Simulation summary

Calculations on CdZr3Se (Cmcm) with PBEsol yield a mean density of states in a window of roughly ±0.2 eV centred on E_F of 0.817 states/eV per atom, a Hill shear modulus of 34.57 GPa, a VRH-averaged elastic modulus E of 93.72 GPa, a Poisson's ratio (Hill) of 0.355, a longitudinal acoustic velocity (polycrystalline average) of 4.640 km/s and a polycrystalline transverse sound velocity of 2.198 km/s. Calculations on LaB4C4 (P-6m2) with AM05 yield a mean density of states in a window of roughly ±0.2 eV centred on E_F of 0.397 states/eV per atom. With HSE06, we obtain for HgMoIr2 (P4/mmm) a mean density of states in a window of roughly ±0.2 eV centred on E_F of 0.410 states/eV per atom and an average Fermi velocity of 7.924 10⁵ m/s. Calculations on PuS (P63/mmc) (started as NiAs type) with LDA yield a mean density of states in a window of roughly ±0.2 eV centred on E_F of 2.957 states/eV per atom, an average Fermi velocity of 0.876 10⁵ m/s, an electron spin polarization in an energy window around E_F of 87.69 % and a maximum atom-resolved spin moment of 5.283 μ_B. Calculations on YCuGa (C2/m) with r²SCAN+rVV10 yield a mean density of states in a window of roughly ±0.2 eV centred on E_F of 0.457 states/eV per atom. Calculations on Ti2TaVN2 (P4mm) (-1.5% biaxial strain in the (100) plane) with r²SCAN+rVV10 yield a mean density of states in a window of roughly ±0.2 eV centred on E_F of 0.439 states/eV per atom, a strain energy E_s of 7.170 meV atom⁻¹ and an average in-plane stress (tensile positive) of -6.575 GPa. With TPSS, we obtain for ScTiSnN (P-3m1) a mean density of states in a window of roughly ±0.2 eV centred on E_F of 0.482 states/eV per atom. With r²SCAN+rVV10, we obtain for Mg2ZrCu (I4/mmm) a mean density of states in a window of roughly ±0.2 eV centred on E_F of 0.450 states/eV per atom. Calculations on ErIrSi3 (I4mm) (+0.8% uniaxial strain along [001]) with PBEsol yield a mean density of states in a window of roughly ±0.2 eV centred on E_F of 1.609 states/eV per atom, an electron spin polarization in an energy window around E_F of -84.83 %, a maximum atom-resolved spin moment of 2.468 μ_B, a strain energy E_s of 0.522 meV atom⁻¹ and a uniaxial stress (tension positive) of 1.353 GPa. With AM05, we obtain for MnFe2PtNi2 (P2/m) a mean density of states in a window of roughly ±0.2 eV centred on E_F of 0.808 states/eV per atom, an electron spin polarization in an energy window around E_F of -18.67 % and a maximum atom-resolved spin moment of 2.782 μ_B. With HSE06, we obtain for SrIn4As2 (C2/m) a mean density of states in a window of roughly ±0.2 eV centred on E_F of 0.322 states/eV per atom. Calculations on TiSi (P213) with PBEsol+SOC yield a mean density of states in a window of roughly ±0.2 eV centred on E_F of 0.956 states/eV per atom. With PBEsol, we obtain for In2AgAu3Sn3 (P3m1) (+2.25% shear strain between [11-20] and [0001]) (remark: doubtful) a mean density of states in a window of roughly ±0.2 eV centred on E_F of 0.299 states/eV per atom. With HSE06, we obtain for Ti3CoPt2Si3 (P3m1) (remark: doubtful: the average over energy may be far from the value at the Fermi level itself, and can even change the other way) a mean density of states in a window of roughly ±0.2 eV centred on E_F of 0.325 states/eV per atom. Calculations on Y2Mn3FeSi4 (P-4m2) (+1.5% shear strain between [001] and [110]) with EV93 yield a mean density of states in a window of roughly ±0.2 eV centred on E_F of 0.513 states/eV per atom, an electron spin polarization in an energy window around E_F of -20.44 % and a maximum atom-resolved spin moment of 2.149 μ_B. Calculations on Ge4SiC5 (R3m) (at 4 GPa) with r²SCAN+rVV10 yield a mean density of states in a window of roughly ±0.2 eV centred on E_F of 0.152 states/eV per atom. With r²SCAN+D3(BJ), we obtain for TiSnTaS6 (R3) a mean density of states in a window of roughly ±0.2 eV centred on E_F of 0.199 states/eV per atom. With HSEsol, we obtain for Li7Cu (C2/m) (remark: doubtful: the k-mesh, or the interpolation on it, may be too coarse) a mean density of states in a window of roughly ±0.2 eV centred on E_F of 0.365 states/eV per atom. Calculations on Sr2Ti2Sb2OF2 (I4/mmm) with r2SCAN yield a mean density of states in a window of roughly ±0.2 eV centred on E_F of 0.391 states/eV per atom. Calculations on ScCr2Ge2 (I4/mmm) (-1.5% biaxial strain in the (001) plane) with optB88-vdW yield a mean density of states in a window of roughly ±0.2 eV centred on E_F of 0.548 states/eV per atom, a maximum atom-resolved spin moment of 2.045 μ_B, a strain energy E_s of 3.916 meV atom⁻¹ and an average in-plane stress (tensile positive) of -2.519 GPa. With SG4, we obtain for Ta3V2CN4 (P3m1) a mean density of states in a window of roughly ±0.2 eV centred on E_F of 0.357 states/eV per atom. With TM, we obtain for CaZn2Ga (R-3m) a mean density of states in a window of roughly ±0.2 eV centred on E_F of 0.428 states/eV per atom. With PBEsol, we obtain for Nb2NiBi (P21/m) (+1% biaxial strain in the (010) plane) a mean density of states in a window of roughly ±0.2 eV centred on E_F of 0.832 states/eV per atom, a strain energy E_s of 1.119 meV atom⁻¹ and an average in-plane stress (tensile positive) of 0.918 GPa. Calculations on W with HSE06 yield a mean density of states in a window of roughly ±0.2 eV centred on E_F of 0.302 states/eV per atom, an average Fermi velocity of 10.07 10⁵ m/s and a total-energy difference E − E_Pm-3n of -143.6 meV atom⁻¹.